First-principles data

| crystal | space group | system | theory | remark | electron affinity [eV] |
|---|---|---|---|---|---|
| orthorhombic zinc tantalate (ZnTa2O6) | #44 | (100) slab, t_film = 11.3 Å | r²SCAN+rVV10 | - | 3.14 |
| orthorhombic phosphorus pentabromide (PBr5) | #57 | (001) slab, t_film = 8.4 Å | DFT-r2SCAN | - | 4.31 |
| monoclinic RbCl2F(010) surface | #8 | t_film = 11.5 Å | DFT (LDA) | - | 3.65 |
| Pd2GeO6 | - | neutral missing O atom (next to 2 Ge and 1 Pd) in a sheet, calculated in a cell of 27 atoms | DFT-r2SCAN | doubtful | 6.36 |
| cubic magnesium peroxide (MgO2) | #205 | (110) slab, t_film = 3.4 Å | DFT-r2SCAN | - | 2.56 |
| tetragonal MgZnO2(001) surface | #141 | t_film = 10.6 Å | SCAN | - | 2.72 |
| rhombohedral NdAlH6(11-20) surface | #166 | t_film = 6.3 Å | DFT-PBEsol | - | 4.51 |
| monoclinic BaI2O6(110) surface | #15 | t_film = 12.3 Å | DFT-PBEsol | - | 2.81 |
| CsScMnBr6 | P312 | (11-20) surface, 3.4 Å film | DFT-r2SCAN | - | 3.36 |
| orthorhombic Sn3ZnO4 | #38 | ultrathin sheet, 3L | r²SCAN+D3(BJ) | doubtful | 2.67 |
| In3GaAs4 | P3m1 | (11-20) surface, 10.5 Å film | rev-vdW-DF2 | - | 4.35 |
| orthorhombic K2TlBr3(010) surface | #71 | t_film = 9.8 Å | DFT-r2SCAN | - | 1.63 |
| monoclinic Cs2ZrCl4Br2(110) surface | #12 | t_film = 12.7 Å | TM | - | 2.67 |
| CdZn4Te5 | Cm | (010) surface, 6.5 Å film | DFT-r2SCAN | - | 3.53 |
| RbAgH2Br4 | I222 | (100) surface, 9.2 Å film | DFT-HSE06 | - | 2.77 |
| rhombohedral HfTiNi2Si2(11-20) surface | #160 | t_film = 9.9 Å | DFT-HSE06 | - | 3.96 |
| trigonal SrCaZn2Sn2(11-20) surface | #156 | t_film = 9.3 Å | DFT-r2SCAN | - | 3.31 |
| Li2ZrF6 | P-31m | (10-11) surface, 12.6 Å film | DFT-HSE06 | - | 2.71 |
| tetragonal SiSn(001) surface | #95 | 4.5 Å film with H-terminated surfaces | DFT-r2SCAN | - | 3.08 |
| RbK5P2 | P3m1 | (11-20) surface, 5.7 Å film | r²SCAN+D3(BJ)-ATM | - | 1.68 |
| orthorhombic Cd2HgSSe2(010) surface | #36 | t_film = 3.7 Å | DFT-HSE06 | - | 3.73 |
| α-quartz germania(10-11) surface | #152 | t_film = 13.8 Å | DFT-HSE06 | - | 6.53 |
| tetragonal rubidium calcium chloride (RbCaCl3) | #127 | (101) slab, t_film = 4.4 Å | DFT-HSE06 | - | 1.42 |
| monoclinic AgAs2(001) surface | #14 | t_film = 15.4 Å | DFT-HSE06 | - | 4.59 |
| monoclinic CaZnAs(010) surface | #12 | t_film = 6.3 Å | TM | - | 3.35 |
| rhombohedral CuCoS2(11-20) surface | #166 | t_film = 14.9 Å | r²SCAN+rVV10 | - | 5.29 |
| tetragonal RbNa2SbO4(100) surface | #121 | t_film = 5.9 Å | DFT-HSE06 | - | 2.49 |
| ZnGa4As4S | R3m | (11-20) surface, 7.9 Å film | HISS+SOC | - | 3.73 |
| Ge3Si | I-42d | (110) surface, 7.9 Å film, hydrogen-capped | HISS | - | 2.96 |
| orthorhombic CdHg4SSe4(010) surface | #44 | t_film = 8.6 Å | DFT-PBEsol | - | 4.73 |
| rhombohedral InGa4N2As3(11-20) surface | #160 | t_film = 3.7 Å | DFT-HSE06 | - | 3.38 |
| YPSe4 | - | Sb at the P position in a sheet, 1 of 6 replaced | HISS+SOC | - | 4.37 |